DFT results

Q: What does r2SCAN meta-GGA give for alpha-sodium thioantimonate?
A: The highest polar longitudinal frequency is 402 cm-1.

Task: estimate the r2SCAN meta-GGA result for tetragonal CaAgScF6 (P42nm).
Answer: rms displacement at 298 K (F, c) 0.140 Å and rms displacement at 298 K (F, perpendicular to c) 0.169 Å

Task: estimate the r2SCAN meta-GGA result for MoGe2 (Pnma).
Answer: thermal expansion at 300 K (a) 8.1 ppm/K, thermal expansion at 300 K (b) 6.4 ppm/K and thermal expansion at 300 K (c) 8.9 ppm/K

Task: estimate the r2SCAN + SOC result for tetragonal AgAl5Te8 (P-42m) (remark: The undoped crystal's own electrons and holes change the coefficient by 10 μV/K or more up to 10¹⁸ per cm³ at 900 K, and the second set's often at heavier doping and lower temperature too. Those values hang on the gap, and on giving electrons and holes the same relaxation time. r2SCAN usually makes a gap too narrow. HSE06 gives these bands a gap of 1.63 eV).
Answer: undoped conductivity over relaxation time (900 K) 0.0058 ×10¹⁸ per Ω m s